Computed values

MACE-MPA-0 (machine-learned potential) run on Cs2MnTe2 in Ibam, -1.5% uniaxial strain along [010] finished: elastic strain energy = 0.623 meV/atom, axial stress under uniaxial loading (tensile positive) = -0.300 GPa
PBEsol run on TlAsGe2N4 in I-4, at 4 GPa finished: a = 5.212 Å, lattice parameter c = 7.836 Å, density = 7.499 g/cm3, mean NN distance = 1.992 Å, shortest N–X distance (X in the first shell) = 1.872 Å, maximum distance from N to its first-shell neighbors = 1.883 Å
r2SCAN run on Ca2FeNbO6 in P4/mmm (remark: doubtful: it includes the strain energy of another functional's geometry) finished: heat of formation = -2.67 eV atom⁻¹
PBEsol run on beta-Si3N4, +1.6% biaxial strain in the (11-20) plane finished: elastic strain energy = 7.653 meV/atom, mean in-plane stress σ_∥ (positive = tensile) = 7.224 GPa